First-principles data

r2SCAN+rVV10 predicts that Zn6/Cu(111) (unreacted with the surface) (remark: this method missed its lab check; a larger cell may hold a lower, longer shape) has an energy change on going from the flat-lying to the heaped or upright form of 0.07 eV.
RPBE on r2SCAN geometries gives Ir on Pd's site in Pd2Si [P-62m] (the lowest of the inequivalent sites) (remark: not checked against measurements) a heat of solution of iridium (references: bulk Ir and bulk Pd) of 0.24 eV.
r2SCAN predicts that a Bi-on-N substitution (BiN) in ZrN [Fm-3m] (remark: not checked against measurements) has a solution energy of Bi relative to bulk Bi and N2 of 11.44 eV.
r2SCAN predicts that a Mg-on-Ge substitution (MgGe) in quartz-type GeO2 (net spin 0 μB at charge 0 and 1 μB at charge -1, in a metastable form at charge -1) (remark: it has rearranged away from the named sites; from an extrapolated curve; such values missed their lab check) has a structural relaxation energy of the q = -1 state from the atomic positions of the q = 0 state of 2.10 eV.
r2SCAN molecular dynamics predicts that a recoiling Si atom in SiC [P63mc] (4H polytype, on one of the polytype's inequivalent sites, bonded to 4 C, 192-atom cell at 0 K, kicked along [1 -0.61 -0.39 0.7], 33° from pointing at a bonded neighbour, on a line that passes 0.7 Å from the Si atom 3.0 Å ahead, one trajectory after a recoil of 81 eV) has a PE at 36.33 fs, referenced to the perfect lattice of 54.72 eV, a PE at 55.3 fs, referenced to the perfect lattice of 63.72 eV, a PE at 81.65 fs, referenced to the perfect lattice of 58.07 eV, a PE at 123.23 fs, referenced to the perfect lattice of 49.81 eV, a PE at 183.44 fs, referenced to the perfect lattice of 39.98 eV and a PE at 276.44 fs, referenced to the perfect lattice of 38.15 eV.
HISS gives an N dangling bond plus added F (two Si back-bonds) near the Si3N4/GaN polar-face interfaces (2.7 Å into the amorphous Si3N4 from interface 1, the Ga face, (0001), of GaN against Si3N4) (remark: one site in one model; the site was built around H, so may be tight; a lower structure may be missing; not checked against measurements) a F binding energy Eb (free-atom reference, EF at the GaN VBM, positive = bound) of 1.06 eV.
rev-vdW-DF2 predicts that CH3CH2OH* dissociation into CH3CH2O* + H* on the Ru(0001) surface at an acac coverage of 2.5 nm⁻² (1.59 nm² cell, acac: acetylacetonate) (remark: this method missed its lab check on clean surfaces' barriers; the barrier may be too high, as the path starts above the reactants' lowest state; the clean surface's cell may differ in width) has a change in apparent activation energy relative to the clean surface, both measured from the gas phase of 0.17 eV.
r2SCAN ΔSCF predicts that an O atom (neighbours Ga at 1.86 Å (which has 4 O), Ga at 1.91 Å (4 O), In at 2.10 Å (5 O); 1.48 Å from the defect) at an O vacancy (charge +2; the missing O was bonded to 1 In and 2 Ga; nearest metals Ga at 1.9 Å, In at 2.0 Å, Ga at 2.2 Å, In at 2.9 Å and Ga at 3.6 Å) in amorphous In-Ga-Zn-O (In:Ga:Zn = 2:3:1) (remark: not checked against measurements; a learned potential made the glass; includes a lasting rearrangement of the glass; without the cell's charged background, about 0.2 eV higher per unit of positive charge) has a ΔBE(O 1s) relative to the O mean in the defect-free film of 0.78 eV.
LAK on r2SCAN geometries predicts that an O atom (bonded to 1 In and 3 Zn; 3.29 Å from the defect) at interstitial H (charge -1; as H on metal; nearest metals Zn at 1.7 Å, In at 1.9 Å, Zn at 2.9 Å, Zn at 3.4 Å and Ga at 3.5 Å) in amorphous In-Ga-Zn-O (In:Ga:Zn = 2:1:3) (remark: such values missed their lab check; a learned potential made the glass; usually not the lowest form at this charge; includes a lasting rearrangement of the glass) has a ¹⁷O QCC (C_Q) of 2.93 MHz.
PBEsol gives the band of the rock of CH3 bonded to Ir (2 modes per cell) at the reacting site before the step Me* + H* → CH4 (earlier: CH4 dissociates at a bond to H) on pristine Ir(111) (1.0 nm² cell) (remark: not checked against measurements) an IIR per cell (E ⊥ surface) of 0.0 km/mol.
r2SCAN predicts that an extra Ga atom in amorphous Ru46W28N26 (relaxed from the largest voids, mean over sites) (remark: a learned potential made the glass) has a QTAIM charge of Ga at the saddle point of the hop with the smallest migration barrier of 0.56 e, a Bader volume of Ga at the saddle point of the lowest-barrier hop of 12.8 Å³, a magnetic moment of Ga at the easiest hop's saddle of 0 Bohr magnetons and a distance from Ga to its nearest atom at the easiest hop's saddle of 2.21 Å.
r2SCAN + one-dimensional multiphonon theory with HSE06 coupling gives Mo in an interstitial position (Mo_i) in ZB GaAs (net spin 1 μB at charge +1 and 0 μB at charge 0) (remark: from an extrapolated curve; other routes probably dominate; such values missed their lab check badly, and real capture can be far faster) a σp (direct multiphonon, 300 K, q = 0) of 2.2e-21 cm².
harmonic transition-state theory on r2SCAN+rVV10//rev-vdW-DF2 gives SiCl3N(C(CH3)(NCH3))(CH3)(ads) → SiCl2N(C(CH3)(NCH3))(CH3)(ads) + Cl(ads) on NiSi(010) with Ni/Si termination (axes b < a < c) (remark: the same calculation in rev-vdW-DF2 missed its lab check on barriers; the saddle is mainly another motion than the bond's breaking) a log₁₀(k_−1/s⁻¹), reverse step, per site with θ = 1 for each reacting adsorbate, T = 300 °C of -4.6 and a log10 of the reactive uptake coefficient per gas-surface collision at T = 300 °C of 0.0.
transition-state theory on PBE0-D3(BJ) with Lindemann falloff gives the gas-phase reaction Nb((CH3)3CN)(N(CH3)2)3 → Nb((CH3)3CN)(CH3NCH2)(N(CH3)2) + HN(CH3)2 (remark: the same calculation in ωB97M-V missed its lab check on main-group rates; the saddle lies below the separated products) a log10 of the upper limit to the rate constant in s⁻¹ at 300 °C in 100 Pa of N2 of -1.6.
rev-vdW-DF2 gives the reaction Ti(N(CH3)2)3(Cp)* → Ti(N(CH3)2)3* + (Cp)* on Si-terminated C54-TiSi2(111) precovered with 2.8 (Cp) per nm² (1.82 nm² cell) (remark: this method missed its lab check on clean surfaces' barriers; it binds differently on the clean surface) a change in apparent activation energy relative to the clean surface, both measured from the gas phase of 2.14 eV.
r2SCAN predicts that diffusion of interstitial Be in Ti2AlN [P63/mmc] (remark: not checked against measurements) has an Em in the (001) plane of 0.94 eV, an upper bound on the migration barrier for three-dimensional diffusion of 4.74 eV and a formation energy of the highest transition state for Be migration, referenced to bulk Be of 1.97 eV.